{"compound": "BiInO6Sr2", "space_group": "Pn-3", "method": "DFT (r2SCAN)", "Bi 6s orbital occupancy per atom": 0.9, "centre of gravity of the occupied Bi 6s states with respect to the top of the valence band [eV]": -8.45, "Bi 6p orbital occupancy per atom": 1.1, "centre of gravity of the occupied Bi 6p states with respect to the top of the valence band [eV]": -3.75, "In 5s orbital occupancy per atom": 0.5, "centre of gravity of the occupied In 5s states with respect to the top of the valence band [eV]": -5.23}
{"compound": "Cd2H2O6Se", "space_group": "C2/c", "method": "DFT (r2SCAN)", "Cd 4d orbital occupancy per atom": 9.9, "centre of gravity of the occupied Cd 4d states with respect to the top of the valence band [eV]": -5.86, "H 1s orbital occupancy per atom": 0.3, "centre of gravity of the occupied H 1s states with respect to the top of the valence band [eV]": -5.26, "Se 4p orbital occupancy per atom": 1.4, "centre of gravity of the occupied Se 4p states with respect to the top of the valence band [eV]": -5.60}
{"compound": "CuOSSb", "space_group": "P4/nmm", "method": "DFT (r2SCAN)", "Cu 3d orbital occupancy per atom": 9.8, "centre of gravity of the occupied Cu 3d states with respect to the top of the valence band [eV]": -2.27, "Sb 5s orbital occupancy per atom": 1.8, "centre of gravity of the occupied Sb 5s states with respect to the top of the valence band [eV]": -8.50, "Sb 5p orbital occupancy per atom": 1.6, "centre of gravity of the occupied Sb 5p states with respect to the top of the valence band [eV]": -5.79}
{"compound": "HfPt3Zn2", "space_group": "P-3m1", "method": "DFT (r2SCAN)", "Hf 5d orbital occupancy per atom": 3.1, "barycentre of the filled part of the Hf 5d band referenced to the Fermi energy [eV]": -3.77, "Pt 5d orbital occupancy per atom": 9.1, "barycentre of the filled part of the Pt 5d band referenced to the Fermi energy [eV]": -3.75, "Zn 3d orbital occupancy per atom": 10, "barycentre of the filled part of the Zn 3d band referenced to the Fermi energy [eV]": -7.58}
{"compound": "LaYRh4Ge4", "space_group": "P4/mmm", "method": "DFT (r2SCAN)", "La 5d orbital occupancy per atom": 2.1, "barycentre of the filled part of the La 5d band referenced to the Fermi energy [eV]": -2.95, "La 4f orbital occupancy per atom": 0.2, "barycentre of the filled part of the La 4f band referenced to the Fermi energy [eV]": -2.14, "Y 4d orbital occupancy per atom": 2.0, "barycentre of the filled part of the Y 4d band referenced to the Fermi energy [eV]": -2.79}
{"compound": "Fe3(SO4)4·14H2O", "space_group": "P-1", "method": "r²SCAN+U+rVV10", "O 2p orbital occupancy per atom": 5.0, "centre of gravity of the occupied O 2p states with respect to the top of the valence band [eV]": -5.66}
{"compound": "Pd2Pt3Ga2", "space_group": "C2/m", "method": "DFT (r2SCAN)", "Ga 4p orbital occupancy per atom": 2.1, "barycentre of the filled part of the Ga 4p band referenced to the Fermi energy [eV]": -4.38}
{"compound": "BaCaSi4", "space_group": "Pbam", "method": "DFT (r2SCAN)", "Ba 5p orbital occupancy per atom": 6.0, "barycentre of the filled part of the Ba 5p band referenced to the Fermi energy [eV]": -13.92, "Si 3p orbital occupancy per atom": 3.2, "barycentre of the filled part of the Si 3p band referenced to the Fermi energy [eV]": -3.75}
{"compound": "Ag3Au3In2", "space_group": "Pmmm", "method": "DFT (r2SCAN)", "In 5p orbital occupancy per atom": 2.4, "barycentre of the filled part of the In 5p band referenced to the Fermi energy [eV]": -3.86}
{"compound": "C14H12ClNO", "space_group": "Pc", "method": "r²SCAN+rVV10", "C 2p orbital occupancy per atom": 2.8, "centre of gravity of the occupied C 2p states with respect to the top of the valence band [eV]": -4.97, "H 1s orbital occupancy per atom": 0.7, "centre of gravity of the occupied H 1s states with respect to the top of the valence band [eV]": -5.85, "O 2p orbital occupancy per atom": 4.6, "centre of gravity of the occupied O 2p states with respect to the top of the valence band [eV]": -4.96}
{"compound": "Ag4AlBa2Zn3", "space_group": "P-4m2", "method": "DFT (r2SCAN)", "Ba 5p orbital occupancy per atom": 6.0, "barycentre of the filled part of the Ba 5p band referenced to the Fermi energy [eV]": -13.79, "Ag 4d orbital occupancy per atom": 9.9, "barycentre of the filled part of the Ag 4d band referenced to the Fermi energy [eV]": -5.13, "Zn 3d orbital occupancy per atom": 10, "barycentre of the filled part of the Zn 3d band referenced to the Fermi energy [eV]": -7.48}
{"compound": "Al12Ba2Pt7", "space_group": "P-6", "method": "DFT (r2SCAN)", "Ba 5p orbital occupancy per atom": 5.9, "barycentre of the filled part of the Ba 5p band referenced to the Fermi energy [eV]": -13.11, "Pt 5d orbital occupancy per atom": 9.1, "barycentre of the filled part of the Pt 5d band referenced to the Fermi energy [eV]": -4.08, "Al 3p orbital occupancy per atom": 2.2, "barycentre of the filled part of the Al 3p band referenced to the Fermi energy [eV]": -3.88}